rigid-ion Morse (force field) predicts that SnGe3O8 [Immm] has an energy of mixing from SnO2 and GeO2 in the P42/mnm structure of 32.85 meV/atom.

r2SCAN predicts that the (110) surface of L10 CuNi [P4/mmm] (12.2 Å film) has a surface energy of 2.20 J/m².

PW91 gives the (101) surface of tetragonal BaFe2As2 [I4/mmm] (11.4 Å film) (remark: doubtful) a density of states within about 0.2 eV of the Fermi level of 1.206 states/eV per atom.

PBEsol gives a neutral vacancy on the N sublattice in Hf2Zr2C3N [R-3m] (32-atom simulation cell) a mean outward shift of the defect site's first shell of neighbours of 0.051 Å and a largest shift of a host atom of 0.052 Å.

PBE gives a θ-Al2O3(001) slab (t_film = 11.0 Å) a mean distance to the nearest neighbour of 1.778 Å, a distance between the film's outermost nuclei of 9.934 Å and a shortest distance between two atoms of 1.716 Å.

PBE predicts that CoSnO3 [R32] (remark: doubtful) has a density of states within about 0.4 eV of the Fermi level of 0.454 states/eV per atom and a spin polarisation near the Fermi level of -93.86 %.

rSCAN predicts that a TaVRu2(110) slab [P4/mmm] (t_film = 6.2 Å) (remark: doubtful: it includes the strain energy of another functional's geometry) has a surface energy of 2.77 J/m².

LDA gives a sheet of PbBr2 [Pnma] (1 layer) an ionization energy of 7.21 eV.